r2SCAN+SOC gives a neutral H interstitial in Ba3Au in Cmcm (24-atom cell, Au-rich) (remark: doubtful: it includes the strain energy of another functional's geometry) a formation energy of -0.88 eV.